Computed values

Sc2Cu3Al (P63/mmc, no. 194); r²SCAN; imaginary dielectric function ε2 (interband only) at 0.5 eV 67; imaginary dielectric function ε2 (interband only) at 0.75 eV 53; imaginary dielectric function ε2 (interband only) at 1 eV 39; imaginary dielectric function ε2 (interband only) at 1.25 eV 25; imaginary dielectric function ε2 (interband only) at 1.5 eV 28; imaginary dielectric function ε2 (interband only) at 2 eV 16
CaMgPt2 (Pmmm); r²SCAN; imaginary dielectric function ε2 (interband only) at 0.5 eV 9.0; imaginary dielectric function ε2 (interband only) at 0.75 eV 26; imaginary dielectric function ε2 (interband only) at 1 eV 36; imaginary dielectric function ε2 (interband only) at 1.25 eV 43; imaginary dielectric function ε2 (interband only) at 1.5 eV 27; imaginary dielectric function ε2 (interband only) at 2 eV 14
ScGeTe3 (P21/m, no. 11); r2SCAN+rVV10; imaginary dielectric function ε2 (interband only) at 0.5 eV 10; imaginary dielectric function ε2 (interband only) at 0.75 eV 21; imaginary dielectric function ε2 (interband only) at 1 eV 10; imaginary dielectric function ε2 (interband only) at 1.25 eV 11; imaginary dielectric function ε2 (interband only) at 1.5 eV 10; imaginary dielectric function ε2 (interband only) at 2 eV 12
zirconium(I) chloride (P-3m1, no. 164); r2SCAN+rVV10; imaginary dielectric function ε2 (interband only) at 0.5 eV 7.9; imaginary dielectric function ε2 (interband only) at 0.75 eV 6.5; imaginary dielectric function ε2 (interband only) at 1 eV 11; imaginary dielectric function ε2 (interband only) at 1.25 eV 17; imaginary dielectric function ε2 (interband only) at 1.5 eV 11; imaginary dielectric function ε2 (interband only) at 2 eV 15
NbAu3 (P4/mmm, no. 123); r²SCAN; imaginary dielectric function ε2 (interband only) at 0.5 eV 76; imaginary dielectric function ε2 (interband only) at 0.75 eV 53; imaginary dielectric function ε2 (interband only) at 1 eV 35; imaginary dielectric function ε2 (interband only) at 1.25 eV 27; imaginary dielectric function ε2 (interband only) at 1.5 eV 23; imaginary dielectric function ε2 (interband only) at 2 eV 17
Ba3LaO4 (I4/mmm); r²SCAN; imaginary dielectric function ε2 (interband only) at 0.5 eV 4.0; imaginary dielectric function ε2 (interband only) at 0.75 eV 2.7; imaginary dielectric function ε2 (interband only) at 1 eV 1.6; imaginary dielectric function ε2 (interband only) at 1.25 eV 0.46; imaginary dielectric function ε2 (interband only) at 1.5 eV 0.16; imaginary dielectric function ε2 (interband only) at 2 eV 0.33
Li2MgTl (Fm-3m, no. 225); r²SCAN; imaginary dielectric function ε2 (interband only) at 3 eV 6.8; imaginary dielectric function ε2 (interband only) at 5 eV 3.0
YNi6Si4 (P-6m2, no. 187); r²SCAN; imaginary dielectric function ε2 (interband only) at 0.5 eV 69; imaginary dielectric function ε2 (interband only) at 0.75 eV 49; imaginary dielectric function ε2 (interband only) at 1 eV 26; imaginary dielectric function ε2 (interband only) at 1.25 eV 21; imaginary dielectric function ε2 (interband only) at 1.5 eV 16; imaginary dielectric function ε2 (interband only) at 2 eV 18
ScHfZr2P4 (P2/m, no. 10); r²SCAN; imaginary dielectric function ε2 (interband only) at 3 eV 10; imaginary dielectric function ε2 (interband only) at 5 eV 9.7
AgAuBi6 (R-3, no. 148); r2SCAN+rVV10; imaginary dielectric function ε2 (interband only) at 0.5 eV 200; imaginary dielectric function ε2 (interband only) at 0.75 eV 92; imaginary dielectric function ε2 (interband only) at 1 eV 64; imaginary dielectric function ε2 (interband only) at 1.25 eV 46; imaginary dielectric function ε2 (interband only) at 1.5 eV 33; imaginary dielectric function ε2 (interband only) at 2 eV 25
Ba2SrIn3 (Cmmm, no. 65); r²SCAN; imaginary dielectric function ε2 (interband only) at 0.5 eV 40; imaginary dielectric function ε2 (interband only) at 0.75 eV 30; imaginary dielectric function ε2 (interband only) at 1 eV 21; imaginary dielectric function ε2 (interband only) at 1.25 eV 19; imaginary dielectric function ε2 (interband only) at 1.5 eV 19; imaginary dielectric function ε2 (interband only) at 2 eV 16
Ag2ZnSnTe4 (I-42m); r2SCAN+rVV10; imaginary dielectric function ε2 (interband only) at 3 eV 7.1; imaginary dielectric function ε2 (interband only) at 5 eV 9.6
TiVAl6 (P4/mmm, no. 123); r²SCAN; imaginary dielectric function ε2 (interband only) at 0.5 eV 67; imaginary dielectric function ε2 (interband only) at 0.75 eV 48; imaginary dielectric function ε2 (interband only) at 1 eV 31; imaginary dielectric function ε2 (interband only) at 1.25 eV 23; imaginary dielectric function ε2 (interband only) at 1.5 eV 19; imaginary dielectric function ε2 (interband only) at 2 eV 21
AuZn (P213, no. 198); r²SCAN; imaginary dielectric function ε2 (interband only) at 0.5 eV 53; imaginary dielectric function ε2 (interband only) at 0.75 eV 91; imaginary dielectric function ε2 (interband only) at 1 eV 54; imaginary dielectric function ε2 (interband only) at 1.25 eV 36; imaginary dielectric function ε2 (interband only) at 1.5 eV 27; imaginary dielectric function ε2 (interband only) at 2 eV 22
Sr2Ni2Sn2N (C2/m, no. 12); r²SCAN; imaginary dielectric function ε2 (interband only) at 3 eV 7.6; imaginary dielectric function ε2 (interband only) at 5 eV 5.2
La3Pt2Zn9 (Immm); r²SCAN; imaginary dielectric function ε2 (interband only) at 0.5 eV 90; imaginary dielectric function ε2 (interband only) at 0.75 eV 71; imaginary dielectric function ε2 (interband only) at 1 eV 50; imaginary dielectric function ε2 (interband only) at 1.25 eV 35; imaginary dielectric function ε2 (interband only) at 1.5 eV 24; imaginary dielectric function ε2 (interband only) at 2 eV 18